Simulation summary

La₃AgO₆ (lanthanum silver oxide) (space group No. 10), Vac_O center, 2l Wyckoff site, x = 0.5, y = 0.25, z = 0.5 | r²SCAN with HSE06 band edges (remark: further charges may be stable) | N_unpaired (q = +2) 0.00 | N_unpaired (q = +1) 1
(100)-oriented Ba(NO₃)Cl surface (space group No. 62), terminated by O over a half-occupied layer of N, 2 O, Cl and Ba, from the bulk band edges | HSE06 | ionisation energy 9.1 eV
C₆H₁₂O₂ (space group No. 2), Vac_H center, Wyckoff position 2i (0.13, 0.22, 0.2) | DD-RSH-CAM | (+/0) CTL above the VBM 3.78 eV | (+/0) CTL below the CBM 6.85 eV | (0/−) CTL above the VBM 8.92 eV | (0/−) CTL below the CBM 1.71 eV
GdTa₀.₂₅Nb₀.₇₅O₄ (space group No. 15), disordered solid solution | r²SCAN | mean abs. μ_spin in Gd spheres 6.88 μB
Zn₃BeSe₄ (zinc beryllium selenide) (space group No. 215), Zn_Se center | r²SCAN with HSE06 band edges | luminescence band width at 300 K for capture of an electron by the defect with charge +1 0.48 eV
ZnP₂S₆ (space group No. 15), Znᵢ center | r²SCAN with HSE06 band edges (remark: further charges may be stable) | (2+/0) CTL above the VBM 1.57 eV | (2+/0) CTL below the CBM 1.48 eV
Mg₂ZnS₃ (magnesium zinc sulfide) (space group No. 9), Mg_Zn center, under the most favorable growth conditions for the defect | r²SCAN with HSE06 band edges | formation energy (charge +2, Fermi level at VBM) 0.77 eV | formation energy (charge 0, Fermi level at VBM) 0.01 eV
intermetallic SrCaSn (space group No. 62), Vac_Sr center | r²SCAN with HSE06 band edges | (0/−) CTL above the VBM 0.01 eV | (0/−) CTL below the CBM 0.66 eV | (−/2−) CTL above the VBM 0.05 eV | (−/2−) CTL below the CBM 0.62 eV